- trigonal Zn5MgSe4Te2 in P31m, No. 157: DFT (PBEsol) (remark: without LO-TO splitting) top zone-centre optical mode 263 cm^-1
- orthorhombic SbO2At in Cmcm, No. 63, biaxial ε∥ = +1%, (001) plane: r2SCAN+D3(BJ) (remark: without LO-TO splitting) top zone-centre optical mode 694 cm^-1